MgPdCd2 (P4/mmm) by PBEsol => modulus of rigidity 30 GPa, E 81 GPa
ZrZn2Al (P4/mmm) by r2SCAN => modulus of rigidity 77 GPa, E 188 GPa
YGaO3 (Pnma) by r2SCAN+rVV10 => modulus of rigidity 79 GPa, E 207 GPa
ScZrCu2GeSi (I4mm) by r2SCAN => modulus of rigidity 79 GPa, E 197 GPa
CaLu2ZrSeS5 (Cm) by r2SCAN+rVV10 => modulus of rigidity 32 GPa, E 78 GPa
Ca5Mg4Ge4 (I4/m) by r2SCAN => modulus of rigidity 33 GPa, E 80 GPa
Ca3Au2C16 (P6/mmm) by r2SCAN => modulus of rigidity 76 GPa, E 189 GPa
TiAuGa2 (P4/mmm) by r2SCAN => modulus of rigidity 51 GPa, E 136 GPa
Nd4Sm2O9 (C2/m) by r2SCAN => modulus of rigidity 57 GPa, E 150 GPa
Sr12Ag4Te15 (C2/m) by r2SCAN => modulus of rigidity 13 GPa, E 34 GPa
Fe3Ni4Sb4 (P-43m) by r2SCAN => modulus of rigidity 45 GPa, E 119 GPa
Rb3TlCu2Nb2O2Te6 (P21) by r2SCAN => modulus of rigidity 6 GPa, E 16 GPa